DFT results

- SrGaSn [P63mc]: DFT (LDA) ρ_calc 5.71 g/cm3, energy above the convex hull of competing phases 29 meV/atom, density of states at the Fermi level 0.29 per eV per atom